Computed values

With rigid-ion Morse (force field), we obtain for willemite-type zinc germanate (-3% [0001] uniaxial strain, lateral dimensions fixed) a lowest optical phonon at the zone centre (negative if imaginary) of 67.48 cm⁻¹.
Calculations on triclinic C8H12O4 (P-1, triclinic) (at 8 GPa) with rVV10 yield a lowest optical phonon at the zone centre (negative if imaginary) of 103.9 cm⁻¹.